DFT results

DFT (PBEsol) run on Hf3S4Se2, sheet finished: CBM depth below vacuum = 5.13 eV
r2SCAN+rVV10 run on Ti3ZrSi3Ge in Pm, +2.4% (001) biaxial strain finished: calculated band gap = 0.00 eV